Computed values

According to PBEsol, the band of the Si-Si stretch of SiH2 bonded to two Si (mixed with the motion of the slab's own bonds; the higher in wavenumber of 2 such; one mode per cell) at the reacting site before the step SiH2* → Si* + H2(g) (bridging the two atoms of one dimer (Si and Si)) on otherwise clean Si(001)-2×1 (2.4 nm² cell) (remark: not checked against measurements) has an infrared band strength per cell for out-of-plane polarisation of 0.1 km/mol.

According to rev-vdW-DF2, the band of the O-H stretch of hydrogen-bonded OH bonded to In and Si (one mode per cell) at the reacting site after the step O-H* + InMe3 → O-InMe2* + CH4 on (101)-oriented alpha-cristobalite SiO$_{2}$ with 4.9 Q3 Si-OH surface sites per nm² (1.6 nm² cell) (remark: not checked against measurements; the product may have lower forms) has an infrared band strength per cell for out-of-plane polarisation of 1.6 km/mol.

At the rev-vdW-DF2 level, the band of the skeletal bend at Mo bonded to five C and N (mixed with the skeletal bend at C bonded to Mo and O; 2 modes per cell) at the reacting site after the step Mo(CO)6 → Mo(CO)5* + CO on β-Si$_{3}$N$_{4}$(0001) with 6.0 NH$_{2}$/nm² and 6.0 NH/nm² (1.5 nm² cell) (remark: not checked against measurements; the product may have lower forms) shows an infrared band strength per cell for out-of-plane polarisation of 27 km/mol.

At the PBEsol level, the band of the O-H stretch of OH bonded to two Al (the highest in wavenumber of 3 such; one mode per cell) on a-Al$_{2}$O$_{3}$ with 7.2 surface OH sites per nm² (1.1 nm² cell) (remark: not checked against measurements; one small patch, and a learned potential made the glass) shows an infrared band strength per cell for out-of-plane polarisation of 31 km/mol.

At the r2SCAN+rVV10 level, the band of the antisymmetric Al-N stretch of N bonded to three Al and Si (mixed with the skeletal bend at Al bonded to four N; one mode per cell) at the reacting site after the step SiMe3(NMe2) → SiMe3* + NMe2* on bare AlN(10-10) (0.9 nm² cell) (remark: not checked against measurements; the product may have lower forms) shows an infrared band strength per cell for out-of-plane polarisation of 0.0 km/mol.

At the PBEsol level, the band of the scissor of CH2 bonded to C and S (one mode per cell) at the reacting site after the step EtSH → SEt* + H* (EtSH dissociates at a bond to H) on bare Cu(111) (0.9 nm² cell) (remark: not checked against measurements; the product may have lower forms) shows an infrared band strength per cell for out-of-plane polarisation of 0.2 km/mol.

At the PBEsol level, the band of the N-H stretch of NH bonded to C and Hf (one mode per cell) at the reacting site after the step OH* + aniline → NHPh* + H2O on hydroxylated m-HfO$_{2}$($\bar{1}$11) with 2.3 terminal and 2.3 bridging OH groups per nm² (1.3 nm² cell) (remark: not checked against measurements; the product may have lower forms) shows an infrared band strength per cell for out-of-plane polarisation of 0.2 km/mol.